[r2SCAN+U] Ba3TiMo2O9 (C2, no. 5): average QTAIM charge of Ba = 1.58 e, average QTAIM charge of Ti = 2.35 e, average QTAIM charge of Mo = 2.32 e, average QTAIM charge of O = -1.30 e
[r2SCAN meta-GGA] Sr2Ni4GeP3 (P-4m2, no. 115): interband ε2 at 0.5 eV = 55, interband ε2 at 0.75 eV = 34, interband ε2 at 1 eV = 23, interband ε2 at 1.25 eV = 18, interband ε2 at 1.5 eV = 11, interband ε2 at 2 eV = 9.7
[r2SCAN+U shifted to the HSE06 gap] Na3V(CO3)(PO4) (P21/m, no. 11): energy at which direct absorption first reaches 1 per micrometre = 4.27 eV, calculated offset of the absorption onset above the band gap = 1.06 eV, energy at which direct absorption first reaches 10 per micrometre = 7.78 eV, direct absorption coefficient at 589 nm = 0.00 per μm, theoretical maximum power conversion efficiency of a 0.5 μm thick solar cell from direct absorption = 0.2 %
[r2SCAN+U+rVV10] CsPbCo2Br8 (R-3): g(EF) = 0.59 per eV per atom